Calculated properties

1. the reaction NH3* + Cl* → NH2* + HCl* on Al/Cu-terminated θ-CuAl2(101): RPBE//rev-vdW-DF2 (remark: not checked against measurements) reaction energy (each species adsorbed separately) 1.18 eV
2. *CH<sub>2</sub>C + *O → *CHC + *OH on Rh(100): rev-vdW-DF2 (remark: not checked against measurements) reaction energy (each species adsorbed separately) -0.18 eV
3. clean InAs(001)-β2(2×4), reaction Si2H6(g) → SiH3* + SiH3* (dissociative adsorption; SiH3 goes to the In atom and SiH3 to the As atom) at a threefold atom at the trench's edge and the dimer atom that it bears (bare In and bare As), 2.96 nm² surface cell: HSE06-D3(BJ)//r²SCAN+rVV10 (remark: not checked against measurements; the path's product lies well above the lowest) reaction energy (from the separated reactants to the product) -0.12 eV
4. bond-breaking step that turns adsorbed CH<sub>2</sub>NH<sub>2</sub> into adsorbed CH<sub>2</sub>NH plus hydrogen adatom on Al/Ru-terminated RuAl(110): r²SCAN+rVV10//rev-vdW-DF2 (remark: not checked against measurements; the slab's lower magnetic state isn't used) reaction energy (each species adsorbed separately) -0.62 eV
5. the reaction CH3CH2OH* → CH3CH2O* + H* on Ru(0001) precovered with 2.9 CH2CHCH2 per nm², 1.02 nm² cell: optB88-vdW//rev-vdW-DF2 (remark: not checked against measurements) reaction energy (each species adsorbed separately) -0.70 eV
6. otherwise clean Ge(001)-(2×1) surface, reaction NH2* → NH* + H* (decomposition of an adsorbed fragment; the group's H moves to a surface Ge atom that is two bonds from its site, and its N atom bonds to a surface Ge atom that is bonded to its site) at neighbouring atoms of two dimers in one row (Ge-NH2 and Ge-H), 2.56 nm² surface cell: HSE06-D3(BJ)//r²SCAN+rVV10 (remark: not checked against measurements; a state with two lone dangling bonds may have a lower, spin-polarized form; its electronic state is in doubt) reaction energy 0.96 eV
7. otherwise H-covered Ge(001)-2×1, reaction I* + H* → HI(g) (recombinative desorption) at neighbouring atoms of two dimers in one row (Ge-I and Sn-H), 2.56 nm² cell: HSE06-D3(BJ)//r²SCAN+rVV10 with a ωB97M-V cluster correction (remark: not checked against measurements) reaction energy (to the separated products) 2.42 eV
8. silicon (100) surface in the 2×1 reconstruction with one fluorine atom at each end of every dimer, etch step (*Si)SiF3 + Br2(g) → *SiBr + SiBrF3(g) (Br2 breaking the last Si-Si back bond; once the site has reacted with 2 F2), 1.18 nm² surface cell: rev-vdW-DF2//r²SCAN+rVV10 (remark: not checked against measurements; may include the relief of strain in an etched pit) reaction energy (from the separated reactants to the separated products) -2.14 eV
9. α-AlF3(01-12) at its fivefold site, ligand transfer F* + SOCl2 → Cl* + SOFCl, which hands Cl to a top Al atom (originally bonded to 5 F), 1.92 nm² cell: HSE06-D3(BJ)//r²SCAN+rVV10 (remark: not checked against measurements; the ligand ends on another atom) reaction energy (from the separated reactants to the separated products) 0.23 eV, desorption energy of the gaseous product 0.14 eV
10. otherwise clean (110)-oriented InP surface, reaction In(CH3)2* → InCH3* + CH3* (decomposition of an adsorbed fragment; the group's CH3 moves to a surface In atom that is bonded to its site, and its In atom bonds to a surface In atom that is bonded to its site) at two bonded surface atoms (In-CH3 and P-In(CH3)2), 1.47 nm² surface cell: HSE06-D3(BJ)//r²SCAN+rVV10 (remark: not checked against measurements; the surface rearranged as it relaxed) reaction energy 0.06 eV
11. hydroxylated m-HfO<sub>2</sub>(001) (7.6 bridging OH nm⁻²), reaction O-H* + O-Mg(C5H5)* → (O)2Mg* + CpH (later ligand exchange; following O-H* + MgCp2 → O-Mg(C5H5)* + CpH; the grafted Mg is bonded to two O and one OH of the surface), 1.06 nm² supercell: rev-vdW-DF2//r²SCAN+rVV10 (remark: not checked against measurements) reaction energy (to the separated products) 2.21 eV, reaction energy (to the separated products, at the best site found) 1.30 eV, reaction energy (to the adsorbed products, before desorption) 1.01 eV, desorption energy of the gaseous product 1.19 eV
12. the reaction CHCHCCH* → C2H2* + CHC* on Ir(100): r²SCAN+rVV10//rev-vdW-DF2 (remark: not checked against measurements) reaction energy (each species adsorbed separately) -0.34 eV
13. threefold-coordinated (sp²) amorphous BN, reaction B-N + H2S → B-SH + H-N of one molecule with one B-N bond, for one 1.41 Å B–N bond chosen for its low-energy transition state, attacked B coordinated by 3 N, leaving N by 3 B, B–N–B angles 112° and 123° to that bond: r²SCAN+rVV10 (remark: this method missed its lab check on reaction energies; the glass is a bond-switching model; other bonds change too; the attacked bond doesn't fully break) reaction energy (from the free gas and the empty glass, negative if favourable) 0.12 eV
14. methyl-terminated OSG (SiCOH) with Me/Si = 1.0 (Si<sub>22</sub>C<sub>22</sub>O<sub>33</sub>H<sub>66</sub> cell), reaction Si-O + CH3OH → Si-OCH3 + H-O of one molecule with one Si-O bond, scission of one 1.63 Å bond chosen for its low-energy product, with 4 O around the attacked silicon and 2 Si subtending 128° at the leaving oxygen: PBE0-D3(BJ) on r²SCAN+rVV10 geometries (remark: the same calculation in r2SCAN+rVV10 missed its lab check on reaction energies; the glass is a bond-switching model) reaction energy (from the free gas and the empty glass, negative if favourable) -0.37 eV
15. loss of one O atom from adsorbed CH<sub>3</sub>O to the surface, forming CH<sub>3</sub>* and O*, on Si-terminated Mo<sub>5</sub>Si<sub>3</sub>(110): RPBE//rev-vdW-DF2 (remark: not checked against measurements) reaction energy (each species adsorbed separately) -0.84 eV
16. loss of one H atom from adsorbed CH<sub>3</sub>NH<sub>2</sub> to the surface, forming CH<sub>3</sub>NH* and H*, on Al-terminated NiAl(100): optB88-vdW//rev-vdW-DF2 (remark: not checked against measurements) reaction energy (each species adsorbed separately) -0.98 eV
17. surface reaction Mo(NH₃)(CO)₆(ads) → Mo(CO)₆(ads) + NH₃(ads) on Mo/N-terminated β-Mo₂N(001): optB88-vdW//rev-vdW-DF2 (remark: this method puts whole depositions too far uphill; the program warned about an electronic state) reaction energy (each species adsorbed separately) -2.02 eV
18. the reaction H2* + F* → HF* + H* on Pt(111): r²SCAN+rVV10//rev-vdW-DF2 (remark: not checked against measurements) reaction energy (each species adsorbed separately) -1.43 eV
19. bond-breaking step that turns adsorbed CH<sub>3</sub> into adsorbed CH<sub>2</sub> plus hydrogen adatom on Co/Si-terminated CoSi<sub>2</sub>(110): rev-vdW-DF2 (remark: not checked against measurements) reaction energy (each species adsorbed separately) -0.05 eV
20. reaction HfH(cyclo[CCHCHCHCH])Cp(NH)* → Hf(cyclo[CCHCHCHCH])Cp(NH)* + H* on Hf/N-terminated HfN(100): optB88-vdW//rev-vdW-DF2 (remark: this method puts whole depositions too far uphill) reaction energy (each species adsorbed separately) 0.40 eV
21. breakdown of Mo(PF<sub>3</sub>)<sub>6</sub>* into Mo(PF<sub>3</sub>)<sub>5</sub>* and PF<sub>3</sub>* on an Mo(110) surface carrying a preadsorbed O layer of 6.8 atoms per nm², surface cell area 1.75 nm²: rev-vdW-DF2 (remark: this method puts whole depositions too far uphill; a bond is so stretched that an adsorbate may be little more than its pieces) reaction energy (each species adsorbed separately) -0.80 eV
22. reaction Ni(PF3)* → Ni* + PF3* on Ni-terminated δ-Ni2Si(100) (axes b < a < c) precovered with 1.9 PF3 per nm², surface cell area 1.05 nm²: rev-vdW-DF2 (remark: this method puts whole depositions too far uphill) reaction energy (each species adsorbed separately) 0.02 eV
23. reaction Ni(iPr-amd)* → Ni(CH3CH(CH3)NC(CH3)NC(CH3)CH3)* + H* on Al-terminated Ni2Al3(10-11), iPr-amd: N,N'-diisopropylacetamidinate: RPBE//rev-vdW-DF2 (remark: this method puts whole depositions too far uphill) reaction energy (each species adsorbed separately) -0.29 eV
24. surface reaction SiHF<sub>3</sub>_ads → SiHF<sub>2</sub>_ads + F_ads on tetragonal MoSi<sub>2</sub>(110) terminated by both Mo and Si atoms: RPBE//rev-vdW-DF2 (remark: not checked against measurements) reaction energy (each species adsorbed separately) 0.54 eV